DFT results

Task: estimate the r²SCAN with spin-orbit coupling result for Sb in R-3m.
Answer: separation of the Weyl points nearest the Fermi level by r2SCAN 0.00 Å⁻¹